DFT results

r2SCAN meta-GGA gives Ru2Al3 (#139) (structure type Os2Al3, tensile axis ∥ [110], other σ_ij = 0) a lowest normal-mode frequency of a small supercell at tensile strain ε = 7.5% (centre-of-mass translations omitted, negative for an unstable mode) of 1.22 THz.
rev-vdW-DF2 predicts that SiH3SiH2 adsorbed on Si-terminated NbSi2(10-12) precovered with 9.1 Cl per nm² (1.53 nm² cell) (remark: the surface itself rearranges; the layer rearranges into a higher form than its reference, and a lower one may exist; an adsorbed state may be short-lived; the layer has a lower arrangement that the search missed; the search may have missed a lower arrangement of the layer; may include a further rebuilding of the surface) has a net Bader charge of the adsorbate of -0.21 e, an adsorption-induced work function shift Δφ of 0.04 eV and an upper end of the adsorbate's harmonic vibrational spectrum of 2180 cm^-1.
HISS predicts that O interstitial near the amorphous HfO2/amorphous InGa3Zn2O8 interface (charge-dependent bonding (+2: 2 Hf + 1 O, -2: 3 Hf), 3.4 Å within a-HfO2 from interface 2) (remark: one site in one model; includes a wider rearrangement of the stack; not converged with the cell's size; the same calculation in HSE06 missed its lab check) has a Hubbard U of the defect level, U_eff, with q = +1 as the middle charge state of 1.15 eV.
r2SCAN on HSE06 geometries gives interstitial Rh in m-HfO2 (charge 0, spin 1/2, about C1 symmetry, nucleus: O with 3 Hf at 2.10 to 2.14 Å and 1 Rh at 2.22 Å, 2.22 Å from the atom with the most spin) (remark: this charge is never the stable one; the sign means little, as η is near 1) a C_Q(¹⁷O) of 2.38 MHz.
rev-vdW-DF2 gives COOH adsorbed on the Mo(110) surface with 2.3 preadsorbed acetylacetonate ligands per nm² (1.75 nm² cell, acac: acetylacetonate) (remark: the layer has a lower arrangement that the search missed) a net Bader charge of the adsorbate of -0.86 e, an adsorption-induced work function shift Δφ of -0.14 eV and an upper end of the adsorbate's harmonic vibrational spectrum of 3481 cm^-1.
PBEsol + harmonic transition-state theory on rescaled r2SCAN geometries and vibrations gives O_i diffusion in V2AlC (#194) (direction of maximum diffusivity, which lies in the (001) plane) (remark: not checked against measurements; one saddle of the network is mostly a move of host atoms, with an assumed prefactor) a log10 diffusivity (m²/s, T = 100 °C) of -32.4, a log10 diffusivity (m²/s, T = 400 °C) of -20.6, a log10 diffusivity (m²/s, T = 800 °C) of -15.2, an Arrhenius activation energy E_a of diffusion at 400 °C of 1.96 eV and a base-10 logarithm of the Arrhenius prefactor for diffusion in m²/s at 400 °C of -6.0.
PBEsol ΔSCF on r2SCAN+rVV10 geometries gives a Sn atom (bonded to Ir of the surface) of intact adsorbed SnCl4 on adsorbate-free Ir(111) (surface coverage 0.98 nm⁻²) (remark: its lab check passed, but had no case like this; partly dissociated, with a bond stretched by over 18%; its calibration, in a metal, may not carry over; at best metastable, as a reacted form is lower) a binding energy of the Sn 3d5/2 photoemission line (zero at the Fermi level, calibrated using one measured line) of 485.17 eV.
r2SCAN on r2SCAN+rVV10 geometries gives an O atom (bonded to C) of intact adsorbed CoCp(CO)2 on bare (101) surface of anatase TiO2 (surface coverage 0.86 nm⁻²) a Q_Bader of O (ground state) of -1.14 e, a net Bader charge of the core-ionized oxygen atom, core-hole charge included of -0.67 e and a number of electrons gained by the adsorbate on core-hole formation from Bader analysis, which overestimates the charge transfer of 0.08.
ωB97M-V//ωB97X-D3(BJ) predicts that the gas-phase protolysis TaH3Cp2 + CH3SH → TaH2(CH3S)Cp2 + H2 has a κ_Eckart (highest TS, 100 °C) of 1.1, a κ_Eckart (highest TS, 200 °C) of 1, a κ_Eckart (highest TS, 300 °C) of 1 and a κ_Eckart (highest TS, 400 °C) of 1.
HSE06 ΔSCF predicts that an O atom (bonded to 1 H at 0.98 Å and 2 Hf at 2.17 to 2.26 Å; bonded to the added H; 2.1 Å into the amorphous HfO2 from the interface) at interstitial H (charge +1; 1.9 Å into the amorphous HfO2 from the interface) in a stack of HfO2 on Al2O3 (both amorphous) (remark: atoms' shifts narrowly missed their lab check; one small model of the interface; includes a wider rearrangement of the stack) has an O 1s core-level shift relative to the same atom in the defect-free structure of 1.69 eV.
rev-vdW-DF2 predicts that the reaction Si2Cl6* → SiCl2SiCl3* + Cl* on Ni-terminated δ-Ni2Si(100) (axes b < a < c) precovered with 1.9 CH2CHCH2 per nm² (1.05 nm² surface supercell) (remark: this method missed its lab check on clean surfaces' barriers; the saddle is mainly another motion than the bond's breaking) has an E_TS − E_IS, with the adsorbed reactant as initial state of 0.25 eV.
r2SCAN meta-GGA predicts that P bound to the Al vacancy in PtAl2 (#225) (P coordinated by 4 Pt and 6 Al, vacancy formation energy included, P referenced to P2 gas and removed Al to elemental Al) (remark: not checked against measurements) has a solution energy without ZPE correction of -0.07 eV and a solution energy E_sol including zero-point energy of -0.05 eV.
r2SCAN on HSE06 geometries predicts that Ge on Al's site next to Mg on Al's site in wurtzite AlN (P63mc) (charge -1, spin 1/2, about C1 symmetry, nucleus: Ge with 4 N at 1.90 to 2.00 Å, part of the defect and with the most spin) (remark: this charge is never the stable one; the isotropic part lacks core polarization) has an a_iso(⁷³Ge) of -512 MHz and a ⁷³Ge anisotropic hf coupling A_aniso (A∥ = A_iso + 2A_aniso) of -9.16 MHz.
DD-PBE0 on HSE06 geometries predicts that a Sr dopant on a Ga site in beta-Ga2O3 (#12) (charge 0, spin 1/2, on the Ga site with 6 O at a mean 2.00 Å, about C1 symmetry, nucleus: Ga with 6 O at 1.93 to 2.09 Å, 2.09 Å from the atom with the most spin) (remark: a lower, rearranged state exists; the isotropic part lacks core polarization) has a ⁶⁹Ga isotropic hyperfine coupling of -32.0 MHz and a dipolar hyperfine coupling T(⁶⁹Ga) (A∥ = A_iso + 2T) of 0.49 MHz.
r2SCAN+rVV10 gives the CoSi2(001)/Pca2_1-Hf0.5Zr0.5O2(001)/CoSi2(001) junction in short circuit with Si termination of both electrodes (8 cation planes thick, ordered alloy, fluorite-type CoSi2 strained to fit the film, abrupt single-domain model, polarization counted from cubic fluorite, with 1/2 H added for each outermost cation at its top interface, polarized away from the top interface, planes counted from the interface that the polarization points away from) (remark: not checked against measurements; the electrode is strained by up to 5.1%) a mean cation Bader charge q_Bader in cation plane 7 of 2.66 e and a mean cation Bader charge q_Bader in cation plane 8 of 2.30 e.
r2SCAN+rVV10//rev-vdW-DF2 gives the gas–solid reaction 1 MoBr4(g) + 10/3 SiH3N(CH3)2(g) → 1 MoSi2(s) + 4/3 SiBr3N(CH3)2(g) + 2 CH3NCH2(g) + 6 H2(g) (remark: this method missed its lab check, putting depositions too far uphill) a reaction energy (electronic) of -0.96 eV, a thermodynamic driving force as ΔG of reaction at 200 °C, each gas at 1 bar of -3.93 eV, a thermodynamic driving force as ΔG of reaction at 300 °C, each gas at 1 bar of -4.45 eV and a thermodynamic driving force as ΔG of reaction at 400 °C, each gas at 1 bar of -4.97 eV.
HSE06 (relaxed in HSE06) gives fluorine interstitial defect in amorphous In-Ga-Zn oxide of metal composition In:Ga:Zn = 4:1:1 (site where it relaxes to a fluoride ion in the -1 charge state, F coordinated to two In (2.15, 2.16 Å) and one Zn (2.48 Å), Fermi level at the CBM, referenced to ½F2) (remark: a learned potential made the glass; not checked against measurements; one site in one model; includes a lasting rearrangement of the glass) an E_form, charge state -1 of -3.14 eV.
LAK on r2SCAN geometries gives a Ga atom (bonded to 5 O; 3.99 Å from the defect) at an O vacancy (charge 0; the missing O was bonded to 3 In and 1 Ga; nearest metals In at 1.7 Å, In at 2.0 Å, In at 2.4 Å, Ga at 2.4 Å and Ga at 3.4 Å) in non-crystalline In-Ga oxide of metal composition In:Ga = 1:1 (remark: such values missed their lab check; a learned potential made the glass) a ⁷¹Ga quadrupolar coupling constant C_Q of -16.0 MHz.
r2SCAN+rVV10//rev-vdW-DF2 gives solid Cr(C5H5)(allyl)(CO)2 (molecular crystal, SG P21/c, 8 f.u./primitive cell, disordered structure treated as ordered) (remark: the same calculation in rev-vdW-DF2 missed its lab check on differences between like compounds; melting and decomposition are ignored) a log10(p_vap/Pa) at 25 °C of -0.9, a log10(p_vap/Pa) at 75 °C of 1.4, a log10(p_vap/Pa) at 125 °C of 3.1 and a T_sub(P_vap = 1 Torr) of 368 K.
DFT (PBEsol) gives the band of the antisymmetric N-H stretch of weakly hydrogen-bonded NH2 bonded to Si (mixed with the symmetric N-H stretch of hydrogen-bonded NH2 bonded to Si; one mode per cell) at the reacting site before the step N-H* + SiMe3(NMe2) → N-SiMe3* + HNMe2 on amorphous Si3N4 with 4.3 NH2 and 4.3 NH per nm² (1.2 nm² cell) (remark: one small patch, and a learned potential made the glass) an average length of the stretching bonds of 1.029 Å.
rev-vdW-DF2 gives the band of the Si-O stretch of OH bonded to Si (mixed with the motion of the slab's own bonds; bend of OH bonded to Si; the higher in wavenumber of 2 such; 6 modes per cell) at the reacting site after the step O-SiMe3* + BCl3 → O-BCl2* + SiMe3Cl (earlier: SiMe3(NMe2) binds at O-H and loses NMe2 as HNMe2) on (101)-oriented alpha-cristobalite SiO2 with 4.9 Q3 Si-OH surface sites per nm² (1.6 nm² supercell) (remark: not checked against measurements; the product may have lower forms) an IR intensity per cell from the dynamic dipole normal to the surface of 150 km/mol.
HSE06-D3(BJ)//r2SCAN+rVV10 predicts that the etch step (*Si)SiI3 + I2(g) → *SiI + SiI4(g) (I2 breaking the last Si-Si back bond; once the site has reacted with 2 HI) on Si(111) surface with each topmost Si atom bonded to one H atom (1.15 nm² supercell) (remark: r2SCAN+rVV10 missed its lab check on barriers; a higher saddle may lie on the way; a lower path may exist; other bonds change too; the etchant has already bound at the start; the saddle may be that of another motion) has an energy barrier measured from an intermediate state of 1.66 eV and a transition state energy E_TS referenced to the free reactants of 0.53 eV.
PBE0-D4//rev-vdW-DF2 gives solid Cr(C6H6FN)(CO)3 (C6H6FN has SMILES Nc1ccc(F)cc1) (molecular solid crystallizing in Pnma with 4 formula units in the primitive cell) (remark: the same calculation in rev-vdW-DF2 missed its lab check on differences between like compounds; melting and decomposition are ignored; this method overstates metal-organics' vapor pressures, on average over tenfold; a very soft mode may overstate the entropy and pressure) a log10(p_vap/Pa) at 25 °C of -3.0, a log10(p_vap/Pa) at 100 °C of 1.0, a log10(p_vap/Pa) at 150 °C of 2.8, a log10(p_vap/Pa) at 200 °C of 4.3 and a T_sub(P_vap = 1 Torr) of 402 K.
r2SCAN meta-GGA gives a Nb dopant on an Al site in corundum (Al2O3) (net spin moment: 1 μB for charge +1, 2 μB for charge 0) (remark: such values missed their lab check) a PL band width W(0 K) for electron capture by the +1 state of 0.73 eV and a 0 K emission peak width (FWHM) for capture of a VBM hole by the 0 charge state of 0.69 eV.
r2SCAN + one-dimensional multiphonon theory with HSE06 coupling gives an Al dopant on an Y site in cubic Y2O3 (Y site with 6 O ligands, mean bond length 2.28 Å, net spin moment 1 μB when the charge is +1 and 0 μB when it is 0) (remark: the host also self-traps holes; from an extrapolated curve; such values missed their lab check badly, and real capture can be far faster) a σ_p (direct multiphonon, 300 K, q = 0) of 1.6e-16 cm².
r2SCAN meta-GGA gives hydrogen interstitial (H_i) in amorphous In-Nb oxide with In:Nb = 5:1 (charge state -1, H–In bond lengths 1.84, 2.09 and 2.15 Å, nearest H–O distance 2.38 Å) (remark: a learned potential made the glass; this method's wavenumbers just missed their lab check) a maximum harmonic vibrational wavenumber of H of 1548 cm^-1 and a Bader charge on H of -0.46 e.
harmonic transition-state theory on optB88-vdW//rev-vdW-DF2 predicts that the reaction CH2CHCH2* → CH2CHCH* + H* on Al/Rh-terminated RhAl(110) precovered with 5.9 AlCl per nm² (1.01 nm² cell) (remark: the same calculation in rev-vdW-DF2 missed its lab check on clean surfaces' barriers; an adsorbed state may be short-lived; a lower path, on which other bonds change too, may exist; only an estimate, as no saddle converged) has a decadic logarithm of the forward rate coefficient in s⁻¹ at 200 °C of -2.2, a decadic logarithm of the forward rate coefficient in s⁻¹ at 300 °C of 0.6, a decadic logarithm of the forward rate coefficient in s⁻¹ at 400 °C of 2.5 and a log10 of the reverse rate coefficient in s⁻¹ per surface site at 300 °C, for unit coverages of the reacting species of 10.5.
r2SCAN+rVV10 gives wurtzite AlN with Si on 4.17% of the cation sites and C on 4.17% of the anion sites (stress-free, one quasi-random Al46Si2C2N46 cell, lowest unconstrained path found for polarization reversal in 48 formula units) a saddle-point volume per cation site of 21.13 Å^3, a (c/a)_TS of 1.613 and a calculated VBM–CBM gap (at the transition state) of 4.04 eV.
r2SCAN+rVV10 predicts that the etch step (*Ge)2(*GeI)GeI + HF(g) → (*Ge)2(*GeI)GeF + HI(g) (HF replacing I) on Ge(100)-(2×1) slab fully I-capped at the dimers, one I per dimer atom (surface unit cell of 1.28 nm²) has an interatomic Ge-F distance in the activated complex (bond made by the reaction) of 1.95 Å, an interatomic I-H distance in the activated complex (bond made by the reaction) of 1.78 Å, a r(F-H) at the TS, bond broken of 1.30 Å, a r(Ge-I) at the TS, bond broken of 3.13 Å and a lower limit of the imaginary vibrational frequency at the transition state of 537 cm^-1.
rev-vdW-DF2 predicts that tmm adsorbed on Al/Cu-terminated η2-CuAl(001) (axes b < c < a) (tmm: trimethylenemethane) has a smallest bond length between C of the adsorbate and Al of the surface of 2.10 Å and a longest C-C bond length in the adsorbate of 1.45 Å.
HSE06 on r2SCAN geometries predicts that a Ga atom (bonded to 5 O at 1.88 to 2.11 Å) in amorphous In-Ga-Zn oxide (In:Ga:Zn = 3:2:1) (defect-free, quenched sample 3) (remark: such values missed their lab check; a learned potential made the glass) has a ⁷¹Ga quadrupolar coupling constant C_Q of 5.0 MHz.
r2SCAN+rVV10 gives a single Pt adatom on Cu(110) under 1.5% of biaxial tension a ΔE for adatom–surface atom exchange of -0.347 eV.